| Compound | Space group | System | Functional | Remark | Result |
|---|---|---|---|---|---|
| low quartz (silicon dioxide) | - | potassium–carbon defect pair (K_i–C_O), 0 charge state, S = 1/2, symmetry close to C1 | r2SCAN on HSE06 geometries | - | spin population summed over all C atoms 0.81 electrons; spin population summed over all K atoms 0.00 electrons; spin population summed over all O atoms 0.15 electrons; spin population summed over all Si atoms 0.04 electrons |
| cubic diamond (carbon) | - | iron on a lattice site, defect charge -1, electron spin 1/2, point symmetry close to C_3v | DD-PBE0 on HSE06 geometries | - | spin population summed over all C atoms 0.35 electrons; spin population summed over all Fe atoms 0.65 electrons |
| polar orthorhombic hafnia | Pca21 | titanium–carbon defect pair (Ti_Hf–C_O), q = +1, S = 1/2, 3-fold coordinated O site with a mean Hf–O distance of 2.10 Å, approximate C1 symmetry | HSE06 | this charge is never the stable one; the electron may be partly the host's own | spin population summed over all C atoms 0.63 electrons; spin population summed over all Hf atoms 0.03 electrons; spin population summed over all O atoms 0.22 electrons; spin population summed over all Ti atoms 0.12 electrons |
| baddeleyite (zirconium dioxide) | - | calcium–carbon defect pair (Ca_Zr–C_O), q = -1, S = 1/2, 3-fold coordinated O site with a mean Zr–O distance of 2.09 Å, approximate C1 symmetry | HSE06 | - | spin population summed over all C atoms 0.70 electrons; spin population summed over all Ca atoms 0.00 electrons; spin population summed over all O atoms 0.22 electrons; spin population summed over all Zr atoms 0.09 electrons |
| 4H-silicon carbide | - | hydrogen–titanium defect pair (H_i–Ti_Si), polytype: 4H, site: Si (k), charge: 0, electron spin: 1/2, symmetry: ~Cs | DD-PBE0 on HSE06 geometries | this charge is never the stable one | spin population summed over all C atoms 0.12 electrons; spin population summed over all H atoms 0.05 electrons; spin population summed over all Si atoms 0.11 electrons; spin population summed over all Ti atoms 0.72 electrons |
| cassiterite (stannic oxide) | - | substitutional carbon impurity at the oxygen site, +3 charge state, S = 1/2, symmetry close to C1 | r2SCAN on HSE06 geometries | this charge is never the stable one; a lower, rearranged state exists | spin population summed over all C atoms 0.49 electrons; spin population summed over all O atoms 0.39 electrons; spin population summed over all Sn atoms 0.13 electrons |